Computed values

NbZrSe2Te2 in No. 12; optB88-vdW; volume 27.5 Å³/atom
C20H8S2 in P21/c, at 6 GPa; SCC-DFTB+LJ (tight binding); effective mass of electrons 4.58 mₑ